Simulation summary

Ru (space group Fm-3m, #225), Cr replacing Ru at the coherent twin interface with (111) twin plane by r2SCAN (remark: this method missed its lab check; the reference site may not be converged) -> change in the fault energy per 1% of sites (estimated for a dilute random solution) -4.0 mJ/m²